DFT results

r2SCAN gives orthorhombic CuGeB6 (space group Cmce) a magnetic moment of 0.00 μB per atom.
HSE06 gives tetragonal copper(I) perrhenate (space group I-4) a calculated least direct gap of 2.76 eV.